Simulation summary

DD-r2SCANH with spin-orbit coupling predicts that MgGa2SnN4 (I-42m) has a DD-r2SCANH minimum direct gap minus fundamental gap of 0.00 eV.